First-principles data

With r2SCAN+SOC, we obtain for the (010) surface plane of Mo₃NbTi₂ (space group Amm2) (film 4.4 angstroms in thickness) (remark: doubtful: it includes the strain energy of another functional's geometry) a surface energy σ of 2.49 J/m².